tetragonal AgN2P (I-42d, tetragonal) by PET-OMat-S (machine-learned potential) => formation energy -0.1 eV/atom
orthorhombic IrTa (Pnma, orthorhombic) by DFT-PBEsol => density of states within about 0.2 eV of the Fermi level 0.558 states/eV per atom, shear modulus (Hill average) 96.09 GPa, Young's modulus (Hill average) 257.0 GPa, energy relative to the P4/mmm structure 33.69 meV/atom, Poisson's ratio (Hill average) 0.337, longitudinal speed of sound in a polycrystal 4.481 km/s
cubic BaGa2O4 (Fd-3m, cubic) by DFT-PBEsol => hole mass (harmonic mean over directions) 1.834 m_e, shear modulus (Hill average) 19.80 GPa, Young's modulus (Hill average) 56.64 GPa, elastic constant C11 141.4 GPa, elastic constant C12 131.6 GPa, elastic constant C44 45.09 GPa
La4SnS3 (I4/mmm) by DFT-r2SCAN => volume 28 Å³/atom
monoclinic AsLiO5Zr (C2/c, monoclinic) by r²SCAN0+SOC => theoretical smallest direct gap 6.922 eV
orthorhombic InS3Sb (Cmc21, orthorhombic) by HSE06+D3(BJ) => mean electron effective mass 0.30 m_e
rhombohedral Ru3Si4W (R3, rhombohedral) by GAM => density of states within about 0.2 eV of the Fermi level 0.534 states/eV per atom
orthorhombic Ba2GeRh2Si5 (Amm2, orthorhombic) by LAK => density of states within about 0.4 eV of the Fermi level 0.374 states/eV per atom